Computed values

[r²SCAN] cubic stannic oxide in Pa-3, no. 205: Fröhlich α (electrons) = 1.09, stabilisation energy of the electron polaron = 63 meV, polaron-renormalized electron effective mass = 0.22 m0, Frohlich coupling strength for holes = 4.88, polaron binding energy Ep (holes) = 299 meV, effective longitudinal optical phonon frequency = 57 meV